We ran rev-vdW-DF2 on the reaction SiH2OC(CH3)(CHC(CH3)(O))* → SiHOC(CH3)(CHC(CH3)(O))* + H* on Rh(100) (remark: this method missed its lab check) and found that its transition-state energy relative to the adsorbed reactant is 0.33 eV.
When the etch step (*O)SiF3 + PF3(g) → *OPF2 + SiF4(g) (PF3 breaking the last Si-O back bond; once the site has reacted with 1 HF) on (0001)-oriented α-quartz (SiO2) with 9.7 × 10¹⁴ geminal surface hydroxyls per cm² (computational cell spanning 1.44 nm² in the surface plane) is calculated with RPBE//r2SCAN+rVV10 (remark: not checked against measurements; a better way to the gas may need less), the E_des of the gaseous product is -0.13 eV.
We ran r2SCAN-D4/SMD//B3LYP-D4 on the aqueous cleavage of the In-O bond of In(OH)2(H2O)-OIn(OH)2(H2O) (a cluster model of In2O3) by H2O2 (keeping its O-O bond) (3 further explicit waters, etchant at 1 mol/L, an alternative to the lowest path found, a path on which the metal first binds the new group) (remark: this method missed its lab check; the metal has fewer neighbors than in many solids, so may react far more easily than its film; the metal may hold too few waters; ωB97M-V's barriers on metals are below measured ones; forms with a further bridge, which can be much lower, were left out) and found that its Gibbs free energy barrier at 25 °C (largest rise from the reactants or any preceding minimum) is 37.9 kJ/mol.
We ran ωB97M-V/SMD//B3LYP-D4 with no outer waters on the aqueous [V(C2O4)(H2O)4]⁺ ion (octahedral, triplet, ligand bound by 2 carboxyl O; ligand, in any protonation state: oxalate) and found that its IAO net charge q(V) is 1.52 e, its IAO charge of oxalate is -1.34 e, its mean net charge per inner-sphere water molecule in the intrinsic atomic orbital basis is 0.20 e, its IAO partial charge of the most positively charged hydrogen atom is 0.454 e and its spin population at the V center is 1.97.
We ran DFT (r2SCAN) on an iron dopant on a molybdenum site in Mo3Si (space group Pm-3n) (rich limits from the elemental reference phases or the onset of spontaneous vacancy formation, neglecting secondary compound phases) (remark: not checked against measurements) and found that its Fe impurity formation energy in the Mo-rich limit, referenced to bulk Fe is 1.07 eV and its Fe impurity formation energy in the Si-rich limit, referenced to bulk Fe is 0.63 eV.
When a complex of the hydrogen interstitial and a sulfur dopant on a nitrogen site in zinc blende BN (charge +1, spin 1/2, about Cs symmetry, nucleus: N with 4 B at 1.53 to 1.57 Å, 3.6 Å from the atom with the most spin, mean of 2 alike) is calculated with r2SCAN on HSE06 geometries (remark: this charge is never the stable one; in a test radical the isotropic part was over 25% off the all-electron value), the isotropic hyperfine parameter A_iso of ¹⁴N is 7.77 MHz and the ¹⁴N anisotropic hyperfine constant b (A∥ = a + 2b) is 0.53 MHz.
We ran RPBE on rescaled r2SCAN geometries on B at a vacancy trap on the N sublattice of ZrN (space group Fm-3m) (remark: not checked against measurements) and found that its common logarithm of the vacancy content per matrix atom that puts half of the B in B–vacancy complexes at 100 °C is -57.8, its common logarithm of the vacancy content per matrix atom that puts half of the B in B–vacancy complexes at 400 °C is -31.8 and its common logarithm of the vacancy content per matrix atom that puts half of the B in B–vacancy complexes at 800 °C is -19.7.
We ran r2SCAN+rVV10 on B on Al's site in Al2SbAs (space group P-4m2) (an ordered alloy) and found that its boron Bader net charge at a total defect charge of 0 is -0.02 e.